DFT results

rhombohedral C1 Ge1 Si2(11-20) (space group #160), 7.1 Å film | revPBE+D3(BJ) | DOS near EF (about ±0.2 eV): 0.194 states/eV per atom
orthorhombic Al1 N3 Sc2(001) (space group #71), 4.6 Å film | vdW-DF2 | surface energy γ: 2.96 J/m2
orthorhombic Al3 Ni2 Pt1 (space group #65) | PET-OMat-S (machine-learned potential) | V/N: 13.0 Å³/atom
trigonal ordered W0.5Mo0.5N (space group #156) | PBEsol (remark: doubtful: the average over energy may be far from the value at the Fermi level itself, and can even change the other way) | DOS near EF (about ±0.4 eV): 0.671 states/eV per atom
orthorhombic Ag2 S1 (space group #63), Va_Ag^{×} defect (3-fold site), under -2.4% of biaxial strain in the (001) plane, 24-atom cell | PBEsol | mean outward relaxation of the nearest neighbours around the defect: -0.126 Å | greatest distance moved by any host atom: 0.706 Å
rhombohedral ordered In0.5Al0.5GaO3 (space group #146) | r2SCAN | ΔHf: -2.28 eV atom⁻¹
demicheleite-(I) (BiSI), (010) face, 8.3 Å film | MACE-MPA-0+D3(BJ) (machine-learned potential) | surface energy γ: 0.45 J/m2
trigonal Al1 As6 Ga3 In2 (space group #156), Hg_Al defect, 1 in 4 | PBE (remark: doubtful: the moment doesn't fit the electron count, so bands are partly filled on this k-mesh) | M_tot per cell: 0.775 μB | maximum local spin moment: 0.059 μB
rhombohedral C1 Si1 Sn2(11-20) (space group #160), 3.8 Å film | LDA | surface energy γ: 0.66 J/m2
Cd1 O3 P1, 2D sheet | PET-OMat-S+D3(BJ) (machine-learned potential) | average in-plane Young's modulus of the sheet: 63.38 N/m
orthorhombic Ta1 W1(010) (space group #65), 9.1 Å film | PBEsol | surface energy γ: 2.97 J/m2
ferroelectric LiTaO3 | PBEsol | average electronic part of the relative permittivity: 5.188 | n∞ (orientational average): 2.278 | extraordinary minus ordinary refractive index: 0.033; vs measured: electronic permittivity 4.75 (single crystal, at 500 nm, along c, square of index near 500 nm, not long-wavelength limit), refractive index 2.1834 (single crystal, at 600 nm), size of the birefringence 0.002 (at 632.8 nm)
Cr3Si-type Mo3Si, Ge_Si defect, 1 in 8 | PBEsol | ΔE_sub: 0.64 eV
4H-Ge(10-10), 6.9 Å film, hydrogen-capped | PBEsol | surface energy referenced to the bulk and molecular H2: 0.306 J/m2
monoclinic ordered SnGe1.5Si0.5N4 (space group #8), Va_Sn^{×} defect (4-fold site), 28-atom cell | PBEsol | mean outward relaxation of the nearest neighbours around the defect: 0.072 Å | greatest distance moved by any host atom: 0.144 Å
cubic Eu1 O1 (space group #225) | r2SCAN | magnetic moment: 3.48 μ_B/atom; vs measured: saturation moment per atom 3.35 μB (NaCl type, 0 K)